the ionizing collision of an electron with a free MnBr(CO)4 molecule producing Mn(CO)4 + Br⁺ + 2e was studied in B2GP-PLYP-D3(BJ)//ωB97X-D3(BJ) (remark: not checked against measurements; a ground state's spin is unsure; spin-contaminated), where its thermochemical threshold E$_{th}$(0 K) equals 15.16 eV.
the gas-phase dissociative ionization e⁻ + AlH2(NMe3) → AlH(NMe3)⁺ + H + 2 e⁻ was studied in B2GP-PLYP-D3(BJ)//ωB97X-D3(BJ) (remark: not checked against measurements), where its thermochemical threshold E$_{th}$(0 K) equals 8.59 eV.
the gas-phase dissociative electron attachment e⁻ + CoCp(CO)2 → Co(CO)2⁻ + Cp was studied in PBE0-D3(BJ)//ωB97X-D3(BJ) (remark: not checked against measurements; the double hybrid and the other functionals disagree; a ground state's spin is unsure), where its thermochemical threshold E$_{th}$(0 K) equals 2.50 eV.
Within CCSD(T)//ωB97X-D3(BJ), the gas-phase dissociative electron attachment e⁻ + HfEt(NMe2) → HfEt + NMe2⁻ (remark: not checked against measurements; the spin-orbit correction may lower a closed shell slightly too much) is found to have a thermochemical threshold E$_{th}$(0 K) of 3.62 eV.
TaHF$_{2}$⁻ formation by electron attachment to gas-phase TaHF$_{3}$ with loss of a neutral fluorine atom was studied in B2GP-PLYP-D3(BJ)//ωB97X-D3(BJ) (remark: not checked against measurements), where its thermochemical threshold E$_{th}$(0 K) equals 5.17 eV.
Within B2GP-PLYP-D3(BJ)//ωB97X-D3(BJ), PHCl⁻ formation by electron attachment to gas-phase PHCl$_{2}$ with loss of a neutral chlorine atom (remark: not checked against measurements) is found to have a thermochemical threshold E$_{th}$(0 K) of 1.88 eV.
Within CCSD(T)//ωB97X-D3(BJ), the gas-phase DEA reaction ReCl$_{2}$ + e⁻ → ReCl + Cl⁻ (remark: not checked against measurements; a ground state's spin is unsure) is found to have a thermochemical threshold E$_{th}$(0 K) of 0.89 eV.
Within ωB97M-V//ωB97X-D3(BJ), the gas-phase dissociative ionization e⁻ + AlH2(NMe2) → AlH(NMe2) + H⁺ + 2 e⁻ (remark: not checked against measurements) is found to have a thermochemical threshold E$_{th}$(0 K) of 17.19 eV.
Within PBE0-D3(BJ)//ωB97X-D3(BJ), the gas-phase ion-pair formation e⁻ + Ta(NtBu)(NMe2)2 → Ta(NtBu)(NMe2)⁺ + NMe2⁻ + e⁻ (remark: not checked against measurements) is found to have a thermochemical threshold E$_{th}$(0 K) of 9.40 eV.
Within CCSD(T)//ωB97X-D3(BJ), the gas-phase dissociative ionization e⁻ + RuO2Br2 → RuOBr2⁺ + O + 2 e⁻ (remark: not checked against measurements; some of this molecule's thresholds have a large triples correction) is found to have a thermochemical threshold E$_{th}$(0 K) of 13.42 eV.
the formation of the Co(NH$_{2}$)⁺/NH$_{2}$⁻ ion pair in electron collisions with free Co(NH$_{2}$)$_{2}$ molecules was studied in r²SCAN-D4//ωB97X-D3(BJ) (remark: not checked against measurements), where its thermochemical threshold E$_{th}$(0 K) equals 10.18 eV.
the gas-phase ion-pair formation e⁻ + Nb(SiH3)F4 → NbF4⁻ + SiH3⁺ + e⁻ was studied in r²SCAN-D4//ωB97X-D3(BJ) (remark: not checked against measurements), where its thermochemical threshold E$_{th}$(0 K) equals 8.81 eV.
the gas-phase ion-pair formation e⁻ + SiMe2(SH) → SiMe(SH)⁺ + CH3⁻ + e⁻ was studied in r²SCAN-D4//ωB97X-D3(BJ) (remark: not checked against measurements), where its thermochemical threshold E$_{th}$(0 K) equals 10.39 eV.
Within B2GP-PLYP-D3(BJ)//ωB97X-D3(BJ), the gas-phase dissociative electron attachment e⁻ + EtPO3H2 → CH3CH2P(O)OH + OH⁻ (parent molecule: ethylphosphonic acid) (remark: not checked against measurements) is found to have a thermochemical threshold E$_{th}$(0 K) of 3.29 eV.
Within r²SCAN-D4//ωB97X-D3(BJ), the gas-phase dissociative electron attachment e⁻ + isoprene → CH2CHCCH2 + CH3⁻ (parent molecule: 2-methyl-1,3-butadiene) (remark: not checked against measurements) is found to have a thermochemical threshold E$_{th}$(0 K) of 3.54 eV.
Within B2GP-PLYP-D3(BJ)//ωB97X-D3(BJ), the gas-phase dissociative ionization e⁻ + BCl2(acac) → BCl(acac)⁺ + Cl + 2 e⁻ (acac: acetylacetonato) (remark: not checked against measurements) is found to have a thermochemical threshold E$_{th}$(0 K) of 9.41 eV.
Within PBE0-D3(BJ)//ωB97X-D3(BJ), the gas-phase electron-impact dissociative ionization RhO + e⁻ → Rh⁺ + O + 2e⁻ (remark: not checked against measurements; an atom's spin-orbit lowering may be too small) is found to have a thermochemical threshold E$_{th}$(0 K) of 11.49 eV.
Within r²SCAN-D4//ωB97X-D3(BJ), dissociative electron attachment to gas-phase TaF$_{3}$(NH$_{2}$) forming NH$_{2}$⁻ and TaF$_{3}$ (remark: not checked against measurements) is found to have a thermochemical threshold E$_{th}$(0 K) of 3.31 eV.
Within CCSD(T)//ωB97X-D3(BJ), the gas-phase dissociative ionization e⁻ + SbH2(SiMe3) → SbH2 + SiMe3⁺ + 2 e⁻ (remark: not checked against measurements) is found to have a thermochemical threshold E$_{th}$(0 K) of 8.83 eV.
the reaction Co(SiH$_{3}$)(CO)(g) + e⁻ → Co(SiH$_{3}$)(g) + CO⁺(g) + 2e⁻ was studied in B2GP-PLYP-D3(BJ)//ωB97X-D3(BJ) (remark: not checked against measurements), where its thermochemical threshold E$_{th}$(0 K) equals 15.43 eV.
Within CCSD(T)//ωB97X-D3(BJ), the gas-phase dissociative electron attachment e⁻ + EtC≡CEt → CH3CH2CC + C2H5⁻ (parent molecule: 3-hexyne) (remark: not checked against measurements) is found to have a thermochemical threshold E$_{th}$(0 K) of 5.51 eV.
the gas-phase dissociative ionization e⁻ + Co(allyl)(CO)3 → Co(CO)3⁺ + allyl + 2 e⁻ was studied in PBE0-D3(BJ)//ωB97X-D3(BJ) (remark: not checked against measurements; the double hybrid and the other functionals disagree), where its thermochemical threshold E$_{th}$(0 K) equals 9.28 eV.
the gas-phase ion-pair formation e⁻ + BMe2(OAc) → BMe2⁺ + OAc⁻ + e⁻ was studied in r²SCAN-D4//ωB97X-D3(BJ) (remark: not checked against measurements), where its thermochemical threshold E$_{th}$(0 K) equals 8.47 eV.
the gas-phase dissociative electron attachment e⁻ + Ru(CO)3(tBu-dad) → Ru(CO)3⁻ + tBu-dad (tBu-dad: 1,4-di-tert-butyl-1,4-diazabutadiene) was studied in r²SCAN-D4//ωB97X-D3(BJ) (remark: not checked against measurements), where its thermochemical threshold E$_{th}$(0 K) equals 0.96 eV.
Within ωB97M-V//ωB97X-D3(BJ), the gas-phase ion-pair formation e⁻ + Ni(EtCp)(OH) → Ni(EtCp)⁺ + OH⁻ + e⁻ (remark: not checked against measurements; a ground state's spin is unsure) is found to have a thermochemical threshold E$_{th}$(0 K) of 9.00 eV.
the gas-phase dissociative electron attachment e⁻ + ClF → Cl⁻ + F was studied in r²SCAN-D4//ωB97X-D3(BJ) (remark: not checked against measurements), where its thermochemical threshold E$_{th}$(0 K) equals -0.98 eV.
HfCl$_{2}$⁻ formation by electron attachment to gas-phase HfFCl$_{2}$ with loss of a neutral fluorine atom was studied in B2GP-PLYP-D3(BJ)//ωB97X-D3(BJ) (remark: not checked against measurements), where its thermochemical threshold E$_{th}$(0 K) equals 5.45 eV.
Within CCSD(T)//ωB97X-D3(BJ), the gas-phase dissociative electron attachment e⁻ + GeCl3(OH) → GeCl2(OH)⁻ + Cl (remark: not checked against measurements) is found to have a thermochemical threshold E$_{th}$(0 K) of 0.40 eV.
the gas-phase electron-impact dissociative ionization e + RhF(NH$_{2}$) → Rh(NH$_{2}$)⁺ + F + 2e was studied in B2GP-PLYP-D3(BJ)//ωB97X-D3(BJ) (remark: not checked against measurements; a ground state's spin is unsure), where its thermochemical threshold E$_{th}$(0 K) equals 11.68 eV.
I⁻ formation from gaseous SiBr$_{2}$I$_{2}$ by electron-induced ion-pair dissociation, leaving SiBr$_{2}$I⁺ was studied in PBE0-D3(BJ)//ωB97X-D3(BJ) (remark: not checked against measurements), where its thermochemical threshold E$_{th}$(0 K) equals 7.44 eV.
Within B2GP-PLYP-D3(BJ)//ωB97X-D3(BJ), the gas-phase DEA reaction ZnFBr + e⁻ → ZnF + Br⁻ (remark: not checked against measurements) is found to have a thermochemical threshold E$_{th}$(0 K) of 0.55 eV.
ScBr⁻ formation by electron attachment to gas-phase ScOBr with loss of a neutral oxygen atom was studied in r²SCAN-D4//ωB97X-D3(BJ) (remark: not checked against measurements), where its thermochemical threshold E$_{th}$(0 K) equals 6.22 eV.